Task: estimate the DFT (PBE) result for K4Na4Si3GeAs8 (space group C2).
Answer: mass density 2.953 g/cc, avg. NN distance rNN 2.751 Å, lattice parameter a 9.340 Å, b-axis length 12.91 Å, c lattice constant 9.383 Å and β (conventional cell) 92.56 deg

Q: What does DFT (r2SCAN) give for Ag6GaSn (space group P-6m2)?
A: The mass density is 9.678 g/cc, the avg. NN distance rNN is 2.908 Å, the lattice parameter a is 5.915 Å, the c lattice constant is 4.732 Å and the mean separation ⟨d⟩ between silver and its 12 closest neighbors is 2.937 Å.

Q: What does DFT (r2SCAN) give for K3NaTe2O8 (space group P-3m1)?
A: The mass density is 3.580 g/cc, the avg. NN distance rNN is 2.034 Å, the lattice parameter a is 6.040 Å, the c lattice constant is 7.685 Å and the mean separation ⟨d⟩ between tellurium and its 4 closest neighbors is 1.819 Å.

Q: What does DFT (PBEsol) give for YSc3In2P6 (space group C2/m)?
A: The mass density is 4.471 g/cc, the avg. NN distance rNN is 2.665 Å, the lattice parameter a is 12.14 Å, the b-axis length is 5.407 Å, the c lattice constant is 7.662 Å and the β (conventional cell) is 109.2 deg.

Task: estimate the DFT (PBE) result for ZnCdS2 (space group P-4m2).
Answer: mass density 4.371 g/cc, avg. NN distance rNN 2.422 Å, mean separation ⟨d⟩ between zinc and its 4 closest neighbors 2.380 Å and mean separation ⟨d⟩ between cadmium and its 4 closest neighbors 2.551 Å

Task: estimate the DFT (PBE) result for Al7P3SbAs3 (space group P1).
Answer: mass density 3.221 g/cc, avg. NN distance rNN 2.430 Å, lattice parameter a 5.704 Å, b-axis length 6.975 Å, c lattice constant 9.014 Å and mean separation ⟨d⟩ between arsenic and its 4 closest neighbors 2.485 Å

Task: estimate the DFT (PBEsol) result for AlPb (space group P4/mmm).
Answer: mass density 8.058 g/cc, avg. NN distance rNN 3.191 Å, mean separation ⟨d⟩ between lead and its 12 closest neighbors 3.252 Å and mean separation ⟨d⟩ between aluminum and its 12 closest neighbors 3.252 Å

Task: estimate the DFT (PBE) result for AlGaSb2 (space group P3m1).
Answer: mass density 4.709 g/cc, avg. NN distance rNN 2.688 Å, mean separation ⟨d⟩ between aluminum and its 4 closest neighbors 2.690 Å and mean separation ⟨d⟩ between gallium and its 4 closest neighbors 2.692 Å

Q: What does DFT (PBEsol) give for Al2InF9 (space group P-3m1)?
A: The mass density is 3.461 g/cc, the avg. NN distance rNN is 1.829 Å, the lattice parameter a is 5.319 Å, the c lattice constant is 6.653 Å, the mean separation ⟨d⟩ between aluminum and its 6 closest neighbors is 1.814 Å and the mean separation ⟨d⟩ between indium and its 6 closest neighbors is 2.057 Å.

Q: What does DFT (PBE) give for Pd3PtGe2Si2 (space group Pm)?
A: The mass density is 9.334 g/cc, the avg. NN distance rNN is 2.475 Å, the lattice parameter a is 5.698 Å, the b-axis length is 3.601 Å, the c lattice constant is 6.207 Å and the β (conventional cell) is 90.25 deg.

Q: What does DFT (PBEsol) give for Na5Li3O4 (space group P-43m)?
A: The mass density is 2.288 g/cc, the avg. NN distance rNN is 2.254 Å, the lattice parameter a is 5.253 Å, the mean separation ⟨d⟩ between lithium and its 4 closest neighbors is 2.255 Å and the mean separation ⟨d⟩ between sodium and its 4 closest neighbors is 2.287 Å.

Task: estimate the DFT (PBEsol) result for Ag3Ir (space group Pm-3m).
Answer: mass density 13.52 g/cc, avg. NN distance rNN 2.819 Å, lattice parameter a 3.987 Å, mean separation ⟨d⟩ between iridium and its 12 closest neighbors 2.819 Å and mean separation ⟨d⟩ between silver and its 12 closest neighbors 2.819 Å

Q: What does DFT (PBE) give for Sb2NbAsO10 (space group Amm2)?
A: The mass density is 4.264 g/cc, the avg. NN distance rNN is 1.844 Å, the lattice parameter a is 6.929 Å, the b-axis length is 6.891 Å, the c lattice constant is 9.321 Å and the mean separation ⟨d⟩ between antimony and its 5 closest neighbors is 1.948 Å.

Q: What does DFT (PBE) give for NaBiZr2O6 (space group C2/m)?
A: The mass density is 4.942 g/cc, the avg. NN distance rNN is 2.063 Å, the lattice parameter a is 11.29 Å, the b-axis length is 5.782 Å, the c lattice constant is 5.711 Å and the β (conventional cell) is 113.0 deg.

Task: estimate the DFT (PBEsol) result for Zn6Se2STe3 (space group P31m).
Answer: mass density 5.445 g/cc, avg. NN distance rNN 2.438 Å, lattice parameter a 7.101 Å, c lattice constant 6.739 Å, mean separation ⟨d⟩ between selenium and its 4 closest neighbors 2.493 Å and mean separation ⟨d⟩ between sulfur and its 4 closest neighbors 2.372 Å

Q: What does DFT (PBEsol) give for Cs4Br3Cl (space group Im-3m)?
A: The mass density is 4.496 g/cc, the avg. NN distance rNN is 3.644 Å, the lattice parameter a is 8.415 Å, the mean separation ⟨d⟩ between bromine and its 8 closest neighbors is 3.644 Å and the mean separation ⟨d⟩ between chlorine and its 8 closest neighbors is 3.644 Å.

Q: What does DFT (PBEsol) give for Al4PSb2As (space group I-4)?
A: The mass density is 3.772 g/cc, the avg. NN distance rNN is 2.468 Å, the lattice parameter a is 5.874 Å, the c lattice constant is 11.67 Å, the mean separation ⟨d⟩ between arsenic and its 4 closest neighbors is 2.471 Å and the mean separation ⟨d⟩ between antimony and its 4 closest neighbors is 2.654 Å.

Q: What does DFT (PBEsol) give for CuNi3 (space group Pm-3m)?
A: The mass density is 9.399 g/cc, the avg. NN distance rNN is 2.464 Å, the lattice parameter a is 3.485 Å, the mean separation ⟨d⟩ between nickel and its 12 closest neighbors is 2.464 Å and the mean separation ⟨d⟩ between copper and its 12 closest neighbors is 2.464 Å.

Task: estimate the DFT (r2SCAN) result for Cd2TeSe (space group P-4m2).
Answer: mass density 5.605 g/cc, avg. NN distance rNN 2.717 Å, mean separation ⟨d⟩ between tellurium and its 4 closest neighbors 2.814 Å and mean separation ⟨d⟩ between selenium and its 4 closest neighbors 2.685 Å

Q: What does DFT (PBEsol) give for Sc2In2AlGaN6 (space group Cm)?
A: The mass density is 6.265 g/cc, the avg. NN distance rNN is 2.114 Å, the lattice parameter a is 16.23 Å, the b-axis length is 3.130 Å, the c lattice constant is 5.518 Å and the β (conventional cell) is 108.8 deg.

Task: estimate the DFT (PBE) result for FeMo3 (space group Fm-3m).
Answer: mass density 9.620 g/cc, avg. NN distance rNN 2.681 Å, lattice parameter a 6.191 Å, mean separation ⟨d⟩ between molybdenum and its 8 closest neighbors 2.681 Å and mean separation ⟨d⟩ between iron and its 8 closest neighbors 2.681 Å

Task: estimate the r2SCAN+D3(BJ) result for Hf3SnS8 (space group P-3m1).
Answer: mass density 5.559 g/cc, avg. NN distance rNN 2.549 Å, lattice parameter a 7.292 Å, c lattice constant 5.908 Å, mean separation ⟨d⟩ between hafnium and its 6 closest neighbors 2.548 Å and mean separation ⟨d⟩ between tin and its 6 closest neighbors 2.567 Å

Task: estimate the DFT (PBE) result for NiAg3Al6 (space group P-3m1).
Answer: mass density 5.321 g/cc, avg. NN distance rNN 2.554 Å, lattice parameter a 8.642 Å, c lattice constant 5.251 Å, mean separation ⟨d⟩ between silver and its 11 closest neighbors 2.786 Å and mean separation ⟨d⟩ between nickel and its 11 closest neighbors 2.695 Å

Task: estimate the DFT (r2SCAN) result for SnSi3O8 (space group Immm).
Answer: mass density 5.160 g/cc, avg. NN distance rNN 1.799 Å, lattice parameter a 5.645 Å, b-axis length 6.039 Å, c lattice constant 6.248 Å and mean separation ⟨d⟩ between tin and its 6 closest neighbors 1.993 Å

Task: estimate the DFT (PBE) result for In3AlGaP5 (space group Cm).
Answer: mass density 4.117 g/cc, avg. NN distance rNN 2.452 Å, lattice parameter a 21.26 Å, b-axis length 4.077 Å, c lattice constant 5.763 Å and β (conventional cell) 105.7 deg

Task: estimate the DFT (PBE) result for TiMo2IrO8 (space group P2/m).
Answer: mass density 6.918 g/cc, avg. NN distance rNN 1.986 Å, lattice parameter a 4.633 Å, b-axis length 3.126 Å, c lattice constant 9.281 Å and β (conventional cell) 90.50 deg

Q: What does DFT (r2SCAN) give for TaNbN2 (space group Pc)?
A: The mass density is 11.56 g/cc, the avg. NN distance rNN is 2.214 Å, the lattice parameter a is 4.108 Å, the b-axis length is 4.109 Å, the c lattice constant is 5.534 Å and the β (conventional cell) is 111.8 deg.

Task: estimate the DFT (r2SCAN) result for Bi4O4TeSe (space group Cmmm).
Answer: mass density 9.386 g/cc, avg. NN distance rNN 2.541 Å, lattice parameter a 5.582 Å, b-axis length 12.56 Å, c lattice constant 5.583 Å and mean separation ⟨d⟩ between selenium and its 20 closest neighbors 3.622 Å

Task: estimate the DFT (r2SCAN) result for Cd3ZnTeSe3 (space group Amm2).
Answer: mass density 5.534 g/cc, avg. NN distance rNN 2.581 Å, lattice parameter a 4.341 Å, b-axis length 8.641 Å, c lattice constant 12.27 Å and mean separation ⟨d⟩ between tellurium and its 4 closest neighbors 2.729 Å

Task: estimate the DFT (PBE) result for AlGa3B2P6 (space group Pm).
Answer: mass density 3.506 g/cc, avg. NN distance rNN 2.159 Å, lattice parameter a 6.422 Å, b-axis length 3.637 Å, c lattice constant 8.997 Å and β (conventional cell) 91.29 deg

Task: estimate the DFT (r2SCAN) result for Al5GaNP2As3 (space group Cm).
Answer: mass density 3.539 g/cc, avg. NN distance rNN 2.235 Å, lattice parameter a 14.14 Å, b-axis length 3.843 Å, c lattice constant 9.077 Å and β (conventional cell) 105.9 deg

Task: estimate the DFT (r2SCAN) result for Cs3P2Br9 (space group P-3m1).
Answer: mass density 4.077 g/cc, avg. NN distance rNN 2.784 Å, lattice parameter a 7.702 Å, c lattice constant 9.354 Å and average distance between each Br atom and its closest neighbour 2.547 Å